Calculated properties

- Co2 Ni2 Ru1 [R-3m], +1.6% biaxial strain in the (0001) plane, other dimensions held: MACE-MPA-0 (machine-learned potential) energy relative to the unstrained cell 10.02 meV/atom, mean in-plane stress, positive in tension 8.099 GPa